| crystal | space group | system | functional | remark | result | measured |
|---|---|---|---|---|---|---|
| Si3N4 | Fd-3m | in the unit cell of Ge3N4 | DFT-PBEsol | - | lowest optical phonon at the zone centre (negative if imaginary) 238.9 cm⁻¹; mean electronic relative permittivity 6.141; long-wavelength refractive index (mean over directions) 2.478; birefringence (extraordinary less ordinary index) 0.000 | unstrained Si3N4 (amorphous): refractive index = 2.05 (infrared); unstrained Si3N4 (phase not stated): electronic permittivity = 4 |
| HfGeO4 | P4/mmm | - | PET-OMat-S (machine-learned potential) | - | lowest optical phonon at the zone centre (negative if imaginary) -376.5 cm⁻¹ | - |
| Bi2O2Se | I4/mmm | +1.5% strain applied along the [001] axis | DFT-PBE | - | lowest optical phonon at the zone centre (negative if imaginary) 19.86 cm⁻¹ | - |
| Fe3Ru3Sc2C2 | P-4m2 | - | DFT-PBE | - | lowest optical phonon at the zone centre (negative if imaginary) 114.8 cm⁻¹ | - |
| zinc-blende ZnSe | - | +1.2% isotropic strain within the (001) plane | DFT-PBEsol | - | lowest optical phonon at the zone centre (negative if imaginary) 205.1 cm⁻¹ | - |
| HfS2 | - | freestanding sheet, uniaxial strain of +3% in the sheet plane, transverse to the shortest primitive vector | DFT-PBE | - | lowest optical phonon at the zone centre (negative if imaginary) 136.8 cm⁻¹ | - |
| ordered Ga0.5Al0.5Sb | P3m1 | - | RPBE | - | lowest optical phonon at the zone centre (negative if imaginary) 40.12 cm⁻¹ | - |
| Ga3AlPb4Si4H4 | P3m1 | - | MACE-MPA-0 (machine-learned potential) | doubtful: it relaxed to a cell whose proportions differ from the given one's by over 8% | lowest optical phonon at the zone centre (negative if imaginary) 37.72 cm⁻¹ | - |
| AgZr3 | Pm-3m | -1.5% isotropic strain within the (001) plane | DFT-PBEsol | - | lowest optical phonon at the zone centre (negative if imaginary) 106.6 cm⁻¹ | - |
| MoW3 | Fm-3m | - | DFT (r2SCAN) | - | lowest optical phonon at the zone centre (negative if imaginary) 175.1 cm⁻¹ | - |
| rock-salt RbH | Fm-3m | +1.5% biaxial strain in the (001) plane, other dimensions held | PET-MAD-S 1.6 (machine-learned potential) | - | lowest optical phonon at the zone centre (negative if imaginary) 402.1 cm⁻¹ | - |
| Zn5STe4 | R3m | - | PET-OMat-S (machine-learned potential) | - | lowest optical phonon at the zone centre (negative if imaginary) 28.44 cm⁻¹ | - |
| TiSnO4 | Cmmm | - | DFT-PBEsol | - | lowest optical phonon at the zone centre (negative if imaginary) -95.54 cm⁻¹; mean electronic relative permittivity 5.801; long-wavelength refractive index (mean over directions) 2.409 | - |
| SnCdO2 | P4mm | pressure: 3 GPa | r²SCAN+D3(BJ) | - | lowest optical phonon at the zone centre (negative if imaginary) 115.5 cm⁻¹ | - |
| GaScYN3 | P3m1 | - | DFT-PBE | - | lowest optical phonon at the zone centre (negative if imaginary) 82.06 cm⁻¹; mean electronic relative permittivity 9.694; long-wavelength refractive index (mean over directions) 3.114 | - |
| NbHfPb2O6 | I4mm | - | MACE-MPA-0 (machine-learned potential) | - | lowest optical phonon at the zone centre (negative if imaginary) 24.96 cm⁻¹ | - |
| AlAuCu2 | Fm-3m | - | MACE-MPA-0 (machine-learned potential) | - | lowest optical phonon at the zone centre (negative if imaginary) 144.3 cm⁻¹ | - |
| La4N2Se3 | Pnnm | - | r²SCAN+D3(BJ)-ATM | - | lowest optical phonon at the zone centre (negative if imaginary) 34.01 cm⁻¹ | - |
| Sn2CuPt | P-3m1 | - | WC | - | lowest optical phonon at the zone centre (negative if imaginary) 100.5 cm⁻¹ | - |
| Sn2SSe | R-3m | - | DFT-PBE | - | lowest optical phonon at the zone centre (negative if imaginary) 19.97 cm⁻¹ | - |
| ordered Sn0.25Ge0.5625Si0.1875 | P3m1 | - | DFT (r2SCAN) | - | lowest optical phonon at the zone centre (negative if imaginary) 29.52 cm⁻¹ | - |
| NbZrN2 | P-6m2 | (0001) in-plane biaxial strain of +1%, no out-of-plane cell relaxation | MACE-MPA-0 (machine-learned potential) | - | lowest optical phonon at the zone centre (negative if imaginary) 158.5 cm⁻¹ | - |
| 2H-Ag | - | - | DFT (LDA) | - | lowest optical phonon at the zone centre (negative if imaginary) 75.40 cm⁻¹ | - |
| YGa2N3 | P-3m1 | - | DFT-PBE | - | lowest optical phonon at the zone centre (negative if imaginary) -170.8 cm⁻¹ | - |